First-principles data

Within MACE-MPA-0 (machine-learned potential), Ni₃GaSi₂ in #191 (remark: without LO-TO splitting) is found to have a highest zone-center phonon of 384 cm⁻¹.